{"formula": "cubic Ta", "sg": "Im-3m", "experimental value": "shear modulus = 68.65 GPa, Young's modulus = 186 GPa (wire), C11 = 267 GPa (single crystal, 300 K), C12 = 157 GPa (bcc, single crystal, 300 K, adiabatic)", "xc": "r²SCAN", "density of electronic states g(E) within roughly 0.2 eV on either side of the Fermi level [states/eV per atom]": 1.254, "Fermi-surface average of vF [10⁵ m/s]": 6.184, "Voigt–Reuss–Hill shear modulus [GPa]": 67.37, "VRH Young's modulus [GPa]": 182.1, "elastic stiffness c11 [GPa]": 276.5, "elastic stiffness c12 [GPa]": 168.9}
{"formula": "MgSc2S4", "sg": "Fd-3m", "case": "started as I-42d", "xc": "GGA-PBEsol", "formation energy per atom [eV per atom]": -1.84}
{"formula": "trigonal ordered Ge0.8125Si0.1875", "sg": "P3m1", "xc": "HSE", "computed band gap Eg [eV]": 0.75}
{"formula": "cubic NbO2", "sg": "Fm-3m", "xc": "r²SCAN", "density of electronic states g(E) within roughly 0.2 eV on either side of the Fermi level [states/eV per atom]": 1.194, "Fermi-surface average of vF [10⁵ m/s]": 1.839, "energy relative to the C2/m phase [meV/atom]": 209.6}